{"formula": "CaCN2", "sg": "R-3m", "xc": "DFT (r2SCAN)", "formation enthalpy [eV atom⁻¹]": -1.0, "experiment": "formation enthalpy = -350.6 kJ/mol (F5_1, 298 K)"}
{"formula": "Pr₃Ni₄As₄", "sg": "Immm, orthorhombic", "xc": "DFT (r2SCAN)", "formation enthalpy [eV atom⁻¹]": -1.0}
{"formula": "PtSi2O6", "sg": "C2/c", "xc": "DFT (r2SCAN)", "formation enthalpy [eV atom⁻¹]": -2.1}
{"formula": "CuAl₃O₆", "sg": "Pna2₁, orthorhombic", "xc": "DFT (r2SCAN)", "formation enthalpy [eV atom⁻¹]": -2.6}
{"formula": "SrVO₃F", "sg": "P4/nmm, tetragonal", "xc": "DFT (r2SCAN)", "formation enthalpy [eV atom⁻¹]": -3.0}
{"formula": "NiZrSnO₆", "sg": "P4₂nm, tetragonal", "xc": "r2SCAN+U+rVV10", "formation enthalpy [eV atom⁻¹]": -2.0}
{"formula": "LaSmSiO₅", "sg": "C2/c, monoclinic", "xc": "DFT (r2SCAN)", "formation enthalpy [eV atom⁻¹]": -3.6}
{"formula": "Nb₄V₃Mn₁₁", "sg": "P4/mmm, tetragonal", "xc": "DFT (r2SCAN)", "formation enthalpy [eV atom⁻¹]": -0.1}
{"formula": "Li₂NiAlCrO₅", "sg": "R3m, rhombohedral", "xc": "r2SCAN+U", "formation enthalpy [eV atom⁻¹]": -2.4}
{"formula": "MnCo₂Ge₂", "sg": "P3̄m1, trigonal", "xc": "DFT (r2SCAN)", "formation enthalpy [eV atom⁻¹]": -0.1}
{"formula": "Cs₂SrCdI₆", "sg": "R3, rhombohedral", "xc": "r2SCAN+rVV10", "formation enthalpy [eV atom⁻¹]": -1.5}
{"formula": "Ti₂NbO₅", "sg": "C2/m, monoclinic", "xc": "r2SCAN+U", "formation enthalpy [eV atom⁻¹]": -3.0}
{"formula": "ScW2Ge", "sg": "C2/m", "xc": "DFT (r2SCAN)", "formation enthalpy [eV atom⁻¹]": -0.4}
{"formula": "ScVMoO7", "sg": "P-1", "xc": "r2SCAN+rVV10", "formation enthalpy [eV atom⁻¹]": -2.7}
{"formula": "La₄NiGa₃", "sg": "Pmm2, orthorhombic", "xc": "DFT (r2SCAN)", "formation enthalpy [eV atom⁻¹]": -0.6}
{"formula": "HfTaN3", "sg": "Pba2", "xc": "DFT (r2SCAN)", "formation enthalpy [eV atom⁻¹]": -1.6}